{"formula": "amorphous SiO2 with 1.4 free OH per nm²", "case": "etch step (*O)2SiF2 + HCl(g) → (*O)SiClF2 + *OH (HCl breaking the Si-O back bond; once the site has reacted with 1 HF), at the Si that starts bonded to F at 1.58, F at 1.58, O at 1.59 and O at 1.60 Å, whose 1.60 Å bond breaks, 1.45 nm² cell", "xc": "HSE06-D3(BJ)//r²SCAN+rVV10", "remark": "one patch of a glass that a learned potential made; one site of one small amorphous model; the surface is metastable, as it has a lower form", "calculated gap of the thin slab with its surface states (before the step) [eV]": 7.01, "highest occupied level of the slab (before the step, relative to vacuum) [eV]": -9.08, "lowest unoccupied level of the slab (before the step, relative to vacuum) [eV]": -2.07, "calculated gap of the thin slab with its surface states (at the transition state) [eV]": 6.61, "calculated gap of the thin slab with its surface states (with the products adsorbed) [eV]": 7.09}